According to WC, TaSiC2 [P63mc] (+3.6% biaxial strain in the (0001) plane) has an average DOS within approximately ±0.2 eV of the Fermi level of 0.336 states/eV per atom.

At the PBEsol level, GeSi2C2Sn [P3m1, trigonal] (+2.4% (0001) biaxial strain) shows an atomic volume of 16 Å3/atom.